Computed values

DFT (r2SCAN) gives the (110) surface of B2 RuAl (Pm-3m) (12.6 Å film) a surface energy per unit area of 2.5 J m-2.
rSCAN predicts that the (100) face of MnP-type WP (Pnma, orthorhombic) (14.2 Å thin film) (remark: doubtful: it includes the strain energy of another functional's geometry) has a surface energy per unit area of 2.4 J m-2.
DFT (PBEsol) gives the (001) face of orthorhombic InS (5.9 Å thin film) a surface energy per unit area of 0.7 J m-2.
DFT (PBEsol) gives the (11-20) face of titanium molybdenum nitride TiMoN (P3m1, trigonal) (6.0 Å thin film) a surface energy per unit area of 2.9 J m-2.
DFT (PBEsol) predicts that the (10-10) surface of ZrTaC2 (R-3m) (5.6 Å film) has a surface energy per unit area of 3.8 J m-2.
DFT (PBE) gives the (10-10) face of molybdenum ruthenium phosphide MoRuP (P-62m, hexagonal) (15.7 Å thin film) a surface energy per unit area of 2.5 J m-2.
DFT (PBEsol) gives the (010) face of Ti3SeS2 (Cm, monoclinic) (9.8 Å thin film) a surface energy per unit area of 1.8 J m-2.
DFT (PBEsol) predicts that the (001) surface of Pd (Fm-3m) (9.8 Å film) (remark: doubtful: it includes the strain energy of another functional's geometry) has a surface energy per unit area of 2.0 J m-2. Measurements on Pd (fcc, Fm-3m) find a mean surface energy of 2.1 J/m².
DFT (PBEsol) gives the (11-20) surface of GaAlN2 (R3m) (6.3 Å film) a surface energy per unit area of 2.2 J m-2.
DFT (PBEsol) gives the (10-10) surface of SiC (P63/mmc) (9.9 Å film) a surface energy per unit area of 3.3 J m-2. In the lab, SiC (hexagonal, P63mc) shows a mean surface energy of 3 J/m².
DFT (PBEsol) predicts that the (11-20) face of Y-Ag-Hg-In compound Y4AgHg2In (R-3m, rhombohedral) (7.8 Å thin film) has a surface energy per unit area of 1.0 J m-2.
DFT (PBE) gives the (10-10) face of Pd-In compound Pd2In3 (P-3m1, trigonal) (4.0 Å thin film) a surface energy per unit area of 1.0 J m-2.
vdW-DF-C09 gives the (11-20) face of CuPt-ordered In2AsSb (4.4 Å thin film) (remark: doubtful: it includes the strain energy of another functional's geometry) a surface energy per unit area of 0.5 J m-2.
MACE-MPA-0 (machine-learned potential) predicts that the (11-20) surface of Sc2In (P63/mmc) (5.0 Å film) has a surface energy per unit area of 0.9 J m-2.
DFT (LDA) predicts that the (110) face of galena (PbS) (12.5 Å thin film) has a surface energy per unit area of 0.5 J m-2.
DFT (r2SCAN) predicts that the (110) face of tantalum telluride TaTe4 (P4/mcc, tetragonal) (18.4 Å thin film) has a surface energy per unit area of 0.2 J m-2.
MACE-MPA-0+D3(BJ) (machine-learned potential) predicts that the (10-10) face of wurtzite GaN (8.3 Å thin film) has a surface energy per unit area of 1.9 J m-2.
DFT (r2SCAN) gives the (100) face of La-Cu-Sn compound LaCu2Sn2 (P4/nmm, tetragonal) (6.8 Å thin film) (remark: doubtful: it includes the strain energy of another functional's geometry) a surface energy per unit area of 1.1 J m-2.
PBE+D3(BJ) predicts that the (11-20) face of Na3Cl2Br (P-6m2, hexagonal) (4.0 Å thin film) (remark: doubtful: it includes the strain energy of another functional's geometry) has a surface energy per unit area of 0.3 J m-2.
MACE-MPA-0 (machine-learned potential) gives the (11-20) surface of AlInO3 (R3c) (7.7 Å film) a surface energy per unit area of 1.2 J m-2.
DFT (LDA) gives the (11-20) surface of In2PAs (R3m) (8.6 Å film) (remark: doubtful: it includes the strain energy of another functional's geometry) a surface energy per unit area of 0.7 J m-2.
DFT (r2SCAN) gives the (001) face of yttrium scandium nitride YSc2N3 (Cmcm, orthorhombic) (9.3 Å thin film) a surface energy per unit area of 1.1 J m-2.
r2SCAN+rVV10 predicts that the (100) face of zirconium titanium oxide ZrTiO4 (Pmma, orthorhombic) (9.7 Å thin film) has a surface energy per unit area of 1.1 J m-2.
DFT (PBEsol) gives the (010) surface of WP2 (Cmc21) (11.1 Å film) a surface energy per unit area of 1.7 J m-2.
DFT (PBEsol) predicts that the (110) surface of chalcopyrite AgInSe2 (I-42d) (12.9 Å film) has a surface energy per unit area of 0.3 J m-2.
WC gives the (100) face of Ga5AsSb4 (Imm2, orthorhombic) (6.5 Å thin film) (remark: doubtful: it includes the strain energy of another functional's geometry) a surface energy per unit area of 0.6 J m-2.
PET-OMat-S (machine-learned potential) predicts that the (11-20) face of scandium aluminum nitride ScAlN2 (R-3m, rhombohedral) (6.1 Å thin film) has a surface energy per unit area of 2.3 J m-2.
MACE-MPA-0 (machine-learned potential) gives the (111) face of antifluorite Na2S (15.1 Å thin film) a surface energy per unit area of 0.3 J m-2.
DFT (PBEsol) gives the (110) face of aluminum scandium gallium nitride AlScGaN3 (I4mm, tetragonal) (6.5 Å thin film) a surface energy per unit area of 1.1 J m-2.
DFT (LDA) predicts that the (010) face of platinum palladium nickel silicide PtPd3Ni2Si3 (Amm2, orthorhombic) (15.8 Å thin film) (remark: doubtful: it includes the strain energy of another functional's geometry) has a surface energy per unit area of 2.5 J m-2.
PET-OMat-S (machine-learned potential) predicts that the (110) surface of AlFe (Pm-3m) (10.1 Å film) has a surface energy per unit area of 1.9 J m-2.
SevenNet-0+D3(BJ) (machine-learned potential) gives the (0001) surface of NaMo3S3 (P63/m) (6.6 Å film) a surface energy per unit area of 1.3 J m-2.